First-principles data

* WMn2Ga (space group Fm-3m, #225), neutral gallium monovacancy (VGa), supercell size: 32 atoms: GGA-PBEsol mean outward shift of the defect site's first shell of neighbours -0.101 Å, largest shift of a host atom 0.101 Å